{"compound": "the reaction Mo(N(CH3)2)4(NH3)* → Mo(HN(CH3)2)(N(CH3)2)3(NH2)* on Mo/N-terminated β-Mo2N(001)", "method": "harmonic transition-state theory on optB88-vdW//rev-vdW-DF2", "remark": "the same calculation in rev-vdW-DF2 missed its lab check on barriers; only an estimate, as no saddle converged", "decadic logarithm of the forward rate coefficient in s⁻¹ at 200 °C": 10.0, "decadic logarithm of the forward rate coefficient in s⁻¹ at 300 °C": 10.3, "decadic logarithm of the forward rate coefficient in s⁻¹ at 400 °C": 10.6, "log10 k_b(300 °C) in s⁻¹, backward reaction": 1.9}
{"compound": "CH3CH2OH* dissociation to CH2CH2OH* + H* at the (111) surface of iridium", "method": "harmonic transition-state theory on optB88-vdW//rev-vdW-DF2", "remark": "the same calculation in rev-vdW-DF2 missed its lab check on barriers", "decadic logarithm of the forward rate coefficient in s⁻¹ at 200 °C": 5.1, "decadic logarithm of the forward rate coefficient in s⁻¹ at 300 °C": 6.3, "decadic logarithm of the forward rate coefficient in s⁻¹ at 400 °C": 7.1, "log10 k_b (s⁻¹ per site, unit coverages) at 300 °C": 5.3, "log10 of the reaction probability per incident gas molecule at 300 °C": -3.5}
{"compound": "reaction Ta((CH3)3CN)(N(CH3)2)3* → Ta((CH3)3CN)(CH3NCH2)(N(CH3)2)2* + H* on Si-terminated TaSi2(10-12)", "method": "harmonic transition-state theory on optB88-vdW//rev-vdW-DF2", "remark": "the same calculation in rev-vdW-DF2 missed its lab check on barriers", "decadic logarithm of the forward rate coefficient in s⁻¹ at 200 °C": 0.1, "decadic logarithm of the forward rate coefficient in s⁻¹ at 300 °C": 2.3, "decadic logarithm of the forward rate coefficient in s⁻¹ at 400 °C": 3.8, "log10 k_b (s⁻¹ per site, unit coverages) at 300 °C": 0.2, "log10 of the reaction probability per incident gas molecule at 300 °C": -0.2}
{"compound": "the reaction CH3CH(C)NCHC* + O* → CH3C(C)NCHC* + OH* on Ni(111)", "method": "harmonic transition-state theory on r²SCAN+rVV10//rev-vdW-DF2", "remark": "the same calculation in rev-vdW-DF2 missed its lab check on barriers", "log10 k_fwd (s⁻¹ per site, unit coverages) at 200 °C": 6.2, "log10 k_fwd (s⁻¹ per site, unit coverages) at 300 °C": 7.4, "log10 k_fwd (s⁻¹ per site, unit coverages) at 400 °C": 8.3, "log10 k_b (s⁻¹ per site, unit coverages) at 300 °C": 1.5}
{"compound": "CH2CHCCH* dissociation to CHCHCCH* + H* at the (111) surface of copper", "method": "harmonic transition-state theory on r²SCAN+rVV10//rev-vdW-DF2", "remark": "the same calculation in rev-vdW-DF2 missed its lab check on barriers", "decadic logarithm of the forward rate coefficient in s⁻¹ at 200 °C": 2.2, "decadic logarithm of the forward rate coefficient in s⁻¹ at 300 °C": 4.0, "decadic logarithm of the forward rate coefficient in s⁻¹ at 400 °C": 5.3, "log10 k_b (s⁻¹ per site, unit coverages) at 300 °C": 6.5, "log10 of the reaction probability per incident gas molecule at 300 °C": 0.0}
{"compound": "surface reaction AlH2(CH3)_ads → AlH2_ads + CH3_ads at the Al-terminated (001) surface of θ-CuAl2", "method": "harmonic transition-state theory on rev-vdW-DF2", "remark": "this method missed its lab check on barriers", "decadic logarithm of the forward rate coefficient in s⁻¹ at 200 °C": 6.9, "decadic logarithm of the forward rate coefficient in s⁻¹ at 300 °C": 7.7, "decadic logarithm of the forward rate coefficient in s⁻¹ at 400 °C": 8.3, "log10 k_b (s⁻¹ per site, unit coverages) at 300 °C": 9.0, "log10 of the reaction probability per incident gas molecule at 300 °C": 0.0}
{"compound": "elementary step CCHCHCC* → CHCC* + CHC* on CoAl(110) with mixed Al/Co termination", "method": "harmonic transition-state theory on optB88-vdW//rev-vdW-DF2", "remark": "the same calculation in rev-vdW-DF2 missed its lab check on barriers", "decadic logarithm of the forward rate coefficient in s⁻¹ at 200 °C": -5.0, "decadic logarithm of the forward rate coefficient in s⁻¹ at 300 °C": -1.9, "decadic logarithm of the forward rate coefficient in s⁻¹ at 400 °C": 0.3, "log10 k_b (s⁻¹ per site, unit coverages) at 300 °C": 6.8}
{"compound": "SiHN(CH3)2* ⟶ SiN(CH3)2* + H* at the Si-terminated (011) facet of IrSi (lattice constants b < a < c)", "method": "harmonic transition-state theory on r²SCAN+rVV10//rev-vdW-DF2", "remark": "the same calculation in rev-vdW-DF2 missed its lab check on barriers; the saddle has no imaginary mode on a rigid slab", "decadic logarithm of the forward rate coefficient in s⁻¹ at 200 °C": 2.0, "decadic logarithm of the forward rate coefficient in s⁻¹ at 300 °C": 4.1, "decadic logarithm of the forward rate coefficient in s⁻¹ at 400 °C": 5.6, "log10 k_b (s⁻¹ per site, unit coverages) at 300 °C": 7.3}
{"compound": "the reaction acac* → CH3C(CH)O* + CH3CO* on Al/Rh-terminated RhAl(110)", "system": "acac: acetylacetonate", "method": "harmonic transition-state theory on optB88-vdW//rev-vdW-DF2", "remark": "the same calculation in rev-vdW-DF2 missed its lab check on barriers", "decadic logarithm of the forward rate coefficient in s⁻¹ at 200 °C": 7.1, "decadic logarithm of the forward rate coefficient in s⁻¹ at 300 °C": 8.3, "decadic logarithm of the forward rate coefficient in s⁻¹ at 400 °C": 9.0, "log10 k_b (s⁻¹ per site, unit coverages) at 300 °C": 7.0}
{"compound": "bond cleavage in SiH3SiHSiH3* yielding SiH3SiH* and SiH3* on a hexagonal MoSi2(10-11) surface terminated by Si atoms", "method": "harmonic transition-state theory on r²SCAN+rVV10//rev-vdW-DF2", "remark": "the same calculation in rev-vdW-DF2 missed its lab check on barriers; a lower path, on which other bonds change too, may exist; the barrier may be far too high, as the path may not begin at the reactant's lowest pose", "decadic logarithm of the forward rate coefficient in s⁻¹ at 200 °C": 6.6, "decadic logarithm of the forward rate coefficient in s⁻¹ at 300 °C": 7.6, "decadic logarithm of the forward rate coefficient in s⁻¹ at 400 °C": 8.2}
{"compound": "CH3C(CH3)CH3* dissociation to CH3C(CH2)CH3* + H* at the (10-15) surface of ruthenium", "method": "harmonic transition-state theory on RPBE//rev-vdW-DF2", "decadic logarithm of the forward rate coefficient in s⁻¹ at 200 °C": 13.0, "decadic logarithm of the forward rate coefficient in s⁻¹ at 300 °C": 13.1, "decadic logarithm of the forward rate coefficient in s⁻¹ at 400 °C": 13.1, "log10 k_b (s⁻¹ per site, unit coverages) at 300 °C": 5.7}
{"compound": "elementary step SiClN(C(CH3)(NCH3))(CH3)* → SiCl* + Me-amd* on NiSi(111) with mixed Ni/Si termination", "system": "Me-amd: N,N'-dimethylacetamidinate", "method": "harmonic transition-state theory on optB88-vdW//rev-vdW-DF2", "remark": "the same calculation in rev-vdW-DF2 missed its lab check on barriers; no saddle, as the path falls straight to the products", "decadic logarithm of the forward rate coefficient in s⁻¹ at 200 °C": 12.6, "decadic logarithm of the forward rate coefficient in s⁻¹ at 300 °C": 12.9, "decadic logarithm of the forward rate coefficient in s⁻¹ at 400 °C": 13.1, "log10 k_b (s⁻¹ per site, unit coverages) at 300 °C": 5.9}